Computed values

Compound; Symmetry; System; Method; Result; measured
cubic double perovskite Sr2ZnMoO6; -; no spin; r2SCAN; "ρ_calc 5.76 g/cm3; atomization energy per atom 5.34 eV per atom"; -
Sc3Ni3Ga; Cmcm; -; the RPA on a reaction (on r2SCAN's orbitals); energy released by reactive uptake of H2 in the random-phase approximation 1.91 eV per molecule; -
arsenopyrite-type RuSbTe; P21/c; -; r2SCAN; incompressibility 118 GPa; -
cubic Ca3PBr3; Pm-3m, No. 221; -; r2SCAN+rVV10; formation enthalpy -2.03 eV per atom; -
triclinic K2Ca4Si8O21; P-1, No. 2; -; r2SCAN; total magnetic moment per atom 0.00 μ_B/atom; -
trigonal Ga4V2O9; P-3c1, No. 165; -; HSE06; "largest atomic magnetic moment 1.53 μB; magnetic polarization J 0.00 T; FM stabilisation energy against the most favourable competing order -3 meV per magnetic atom"; -
hexagonal KSnSb; P63mc, No. 186; -; r2SCAN+rVV10; "G-modulus 16 GPa; modulus of elasticity in tension 40 GPa"; -
AgCr2S4; Fd-3m; -; PBEsol+DMFT at 600 K with a fixed double counting, paramagnetic; "PM-state E_gap (DMFT) 0.0 eV; maximum instantaneous local moment along a single axis (DMFT) 3.25 μB; maximum single-axis long-lived local moment of the paramagnetic phase from DMFT 2.99 μB"; -
RhZn3; I4/mmm; -; r2SCAN; total magnetic moment per atom 0.00 μ_B/atom; -
CoPd; P4/mmm; -; r2SCAN; formation enthalpy 0.06 eV per atom; -
tetragonal CaGeN; P4/nmm, No. 129; -; r2SCAN; atomic volume 15.9 A^3/atom; -
NaCl-type BaO; -; -; diffusion Monte Carlo on cohesion (with LDA's fixed nodes, against r2SCAN); ΔE_coh (DMC − DFT) -0.16 eV per atom; -
HfZrC; Imma; (001) surface; PBEsol; surface energy σ 2.03 J/m²; -
rhombohedral ordered Mg0.5Hg0.5O; R-3m, No. 166; -; AFQMC on cohesion (with the RPA's size correction); "E_coh (AFQMC) 3.61 eV per atom; relative correlation contribution to the cohesive energy 49.5 %"; -
sillenite Bi12GeO20; -; -; r2SCAN; incompressibility 62 GPa; bulk modulus 63.3 GPa
monoclinic Ca2Fe7O11; C2/m, No. 12; -; r2SCAN; atomic volume 10.5 A^3/atom; -